mBEEF run on InGa4P2N2Sb [Cm], pressurized to 7.5 GPa finished: N(E) within ~0.2 eV of E_F = 0.101 states/eV per atom
r2SCAN run on TiMoIr2Co4 [Amm2] finished: N(E) within ~0.2 eV of E_F = 0.704 states/eV per atom, VRH shear modulus G = 149.9 GPa, polycrystalline Young's modulus (Hill) = 382.7 GPa, Poisson's ratio from the Hill-averaged bulk and shear moduli = 0.277, v_L (polycrystal) = 6.156 km/s, transverse elastic wave velocity in the polycrystal = 3.421 km/s
MS-PBEl run on Ca2N2S [C2/c], pressurized to 4 GPa finished: N(E) within ~0.2 eV of E_F = 0.476 states/eV per atom
r2SCAN run on tetrataenite (NiFe), +3.38% shear, axes [100] and [001] finished: N(E) within ~0.2 eV of E_F = 0.607 states/eV per atom, average v_F = 5.222 10⁵ m/s, spin polarization P close to the Fermi level = -56.19 %, maximum atom-resolved spin moment = 2.928 μ_B, strain energy per atom = 4.508 meV/atom, shear stress σ_s = 3.940 GPa [observed: unstrained Fe0.5Ni0.5 (alloy, Fm-3m): ordered moment 2.6 μB (for Fe, neutron diffraction and magnetometry)]
HSE06 run on ScP (scandium phosphide) [P63/mmc], initial structure: NiAs type finished: N(E) within ~0.2 eV of E_F = 0.071 states/eV per atom
WC run on CrCo2Ge [P4/mmm] finished: N(E) within ~0.2 eV of E_F = 0.494 states/eV per atom, average v_F = 2.469 10⁵ m/s, spin polarization P close to the Fermi level = 93.70 %, maximum atom-resolved spin moment = 1.991 μ_B
BLYP run on CoPt2Zn [P4mm], constrained to the CoNi2Zn lattice finished: N(E) within ~0.2 eV of E_F = 0.712 states/eV per atom, average v_F = 4.252 10⁵ m/s, spin polarization P close to the Fermi level = -42.45 %, maximum atom-resolved spin moment = 1.126 μ_B
PBEsol run on LiMgCoPb [F-43m] finished: N(E) within ~0.2 eV of E_F = 0.705 states/eV per atom, average v_F = 4.473 10⁵ m/s, spin polarization P close to the Fermi level = -11.17 %, VRH shear modulus G = 43.80 GPa, polycrystalline Young's modulus (Hill) = 110.1 GPa, elastic constant C11 = 108.9 GPa